[DFT-r2SCAN] Ta3V3N10 (space group Amm2) (remark: doubtful: the cell and its end members may not have kept one structure): mixing energy relative to Ta3N5 and V3N5 in the Cmcm structure = 34.45 meV per atom